First-principles data

HfZrO4 (No. 7), complex formed by C substituting for O and F substituting for O, polar orthorhombic phase, Hf and Zr in alternate (001) planes, charge -2, spin 1/2, on the O site with 1 Hf and 2 Zr at a mean 2.11 Å and the O site with 2 Hf and 2 Zr at a mean 2.19 Å, about C1 symmetry, nucleus: O with 2 Zr at 2.01 to 2.20 Å and 1 Hf at 2.08 Å, 2.2 Å from the atom with the most spin
functional: HSE
¹⁷O HFC principal value A_ii (lowest in magnitude): -1.58 MHz
intermediate-magnitude principal value of the ¹⁷O hyperfine tensor: -1.99 MHz
largest-magnitude principal value of the ¹⁷O hyperfine tensor: -13.6 MHz
core-polarisation term of the isotropic ¹⁷O HFCC: 2.31 MHz

ferroelectric orthorhombic HfO2, complex formed by Ta substituting for Hf and Y substituting for Hf, charge +1, spin 1/2, about C1 symmetry, nucleus: O with 3 Hf at 2.09 to 2.17 Å and 1 Y at 3.04 Å, 2.7 Å from the atom with the most spin
functional: HSE
remark: the electron may be partly the host's own
¹⁷O HFC principal value A_ii (lowest in magnitude): 0.35 MHz
intermediate-magnitude principal value of the ¹⁷O hyperfine tensor: 0.60 MHz
largest-magnitude principal value of the ¹⁷O hyperfine tensor: -24.0 MHz
core-polarisation term of the isotropic ¹⁷O HFCC: 6.80 MHz